crystal, symmetry, system, method, remark, result
tetragonal Ta5Mo4Co, P4/mmm, "(110)-oriented surface, 6.8 Å thick film", HSE, -, N(E) within ~0.2 eV of EF 0.658 states/eV per atom; electron spin polarization in an energy window around EF -13.71 %; largest on-site spin moment 1.879 μ_B
Co3Si, Cmcm, -, HISS, "doubtful: the cells may be in different spin or electronic states, so their differences needn't come from the stated change", N(E) within ~0.2 eV of EF 0.228 states/eV per atom; electron spin polarization in an energy window around EF 3.17 %; largest on-site spin moment 2.152 μ_B
orthorhombic Ca2LaIr, Pnma, "(110)-oriented surface, 8.9 Å thick film", GGA-PBEsol, -, N(E) within ~0.2 eV of EF 0.820 states/eV per atom
PtAu, Cmmm, "(100) surface, 5.6 Å film", EV93, doubtful, N(E) within ~0.2 eV of EF 0.722 states/eV per atom
hexagonal PdCu3, P63/mmc, "(0001)-oriented surface, 8.4 Å thick film", HISS, doubtful, N(E) within ~0.2 eV of EF 0.227 states/eV per atom
tetragonal NdFe2Si2, I4/mmm, "(101)-oriented surface, 7.3 Å thick film", GGA-PBEsol, -, N(E) within ~0.2 eV of EF 1.701 states/eV per atom; electron spin polarization in an energy window around EF 35.17 %; largest on-site spin moment 3.036 μ_B
HfPt2, I4/mmm, -, HSE, -, N(E) within ~0.2 eV of EF 0.430 states/eV per atom; ⟨vF⟩ 5.191 10⁵ m/s
La2Rh2Zn, -, "film, in (001) orientation,, thickness: approx. 12 Å, indexing: ordered cell", optPBE-vdW, -, N(E) within ~0.2 eV of EF 0.645 states/eV per atom
monoclinic La8Al2Ge, C2/m, "(100)-oriented surface, 8.8 Å thick film", rMS-RPBEl, -, N(E) within ~0.2 eV of EF 1.164 states/eV per atom
tetragonal LaCoNiAs2, I-4m2, -, GGA-PBEsol, -, N(E) within ~0.2 eV of EF 0.909 states/eV per atom; electron spin polarization in an energy window around EF -42.38 %; Hill-averaged shear modulus GH 43.33 GPa; Hill-averaged Young's modulus 115.2 GPa; stiffness matrix element C11 217.7 GPa; stiffness matrix element C12 64.11 GPa
Sr5Mg, -, "film, in (10-10) orientation,, thickness ≈ 12 Å, indexed as {11-20} in the underlying hexagonal cell, Cd substituted for the outermost Sr", r²SCAN, doubtful, N(E) within ~0.2 eV of EF 1.035 states/eV per atom
tetragonal Rh3In, I4/mmm, -, HSE, -, N(E) within ~0.2 eV of EF 0.421 states/eV per atom; ⟨vF⟩ 3.219 10⁵ m/s
tetragonal MgNb2Ir3, P4/mmm, "(110)-oriented surface, 8.2 Å thick film", r²SCAN, doubtful, N(E) within ~0.2 eV of EF 0.606 states/eV per atom
monoclinic Mg2YGa4, C2/c, "(001)-oriented surface, 8.6 Å thick film", GGA-PBEsol, -, N(E) within ~0.2 eV of EF 0.560 states/eV per atom
Pt3Ag2, -, "film, in (0001) orientation,, ~12 Å thick", r²SCAN, -, N(E) within ~0.2 eV of EF 0.518 states/eV per atom
hexagonal Ru2CoCu, P-6m2, -, DFT-LDA, -, N(E) within ~0.2 eV of EF 1.192 states/eV per atom; ⟨vF⟩ 2.942 10⁵ m/s; electron spin polarization in an energy window around EF 21.06 %; largest on-site spin moment 0.734 μ_B
orthorhombic Ca2MgPd2, Immm, "(100)-oriented surface, 4.3 Å thick film", vdW-DF-cx, -, N(E) within ~0.2 eV of EF 0.400 states/eV per atom
hexagonal YAlSi, P-62m, "(10-10)-oriented surface, 18.1 Å thick film", r²SCAN, -, N(E) within ~0.2 eV of EF 0.458 states/eV per atom
orthorhombic CrIr2, Cmcm, "(001)-oriented surface, 6.4 Å thick film", HSE, -, N(E) within ~0.2 eV of EF 0.552 states/eV per atom
orthorhombic Y2GeAs, Cmcm, "(001)-oriented surface, 4.0 Å thick film", GGA-PBEsol, -, N(E) within ~0.2 eV of EF 0.477 states/eV per atom
Zr4CrZn3, P4/mmm, "(110) surface, 9.3 Å film", GGA-PBEsol, -, N(E) within ~0.2 eV of EF 0.929 states/eV per atom; electron spin polarization in an energy window around EF -16.92 %; largest on-site spin moment 2.054 μ_B
tetragonal SmTiGe, I4/mmm, "(100)-oriented surface, 4.0 Å thick film", GGA-PBEsol, -, N(E) within ~0.2 eV of EF 3.702 states/eV per atom; electron spin polarization in an energy window around EF 83.75 %; largest on-site spin moment 5.728 μ_B
tetragonal Hf2Ni2Au, P4/mbm, -, MS-PBEl, -, N(E) within ~0.2 eV of EF 0.505 states/eV per atom
fcc Ni, -, "(110)-oriented surface, 7.3 Å thick film", DFT-LDA, -, N(E) within ~0.2 eV of EF 1.865 states/eV per atom; electron spin polarization in an energy window around EF -82.79 %; largest on-site spin moment 0.749 μ_B
trigonal BaZn2Sb2, P-3m1, -, r2SCAN+SOC, -, N(E) within ~0.2 eV of EF 0.031 states/eV per atom
hexagonal Y3Pd2Sn3, P-62m, -, r2SCAN+SOC, -, N(E) within ~0.2 eV of EF 0.491 states/eV per atom
FePt2, -, "(10-10) film, about 13 Å thick, with Ru for the outermost Fe", SOGGA, -, N(E) within ~0.2 eV of EF 1.053 states/eV per atom; electron spin polarization in an energy window around EF -2.79 %; largest on-site spin moment 3.041 μ_B
tetragonal AgInSn2, P4/mmm, "(110)-oriented surface, 4.7 Å thick film", GGA-PBEsol, -, N(E) within ~0.2 eV of EF 0.536 states/eV per atom
NiAgZn4, -, "(100) film, about 13 Å thick ({001} on the underlying tetragonal axes)", HSE, -, N(E) within ~0.2 eV of EF 0.200 states/eV per atom
orthorhombic Ca2Ni2Zn, Immm, -, r2SCAN+rVV10, -, N(E) within ~0.2 eV of EF 0.501 states/eV per atom
tetragonal MgZr5Zn4, P4/mmm, "(101)-oriented surface, 13.0 Å thick film", r²SCAN, -, N(E) within ~0.2 eV of EF 0.736 states/eV per atom
tetragonal Nb3In, P4/mmm, -, r²SCAN, -, N(E) within ~0.2 eV of EF 0.602 states/eV per atom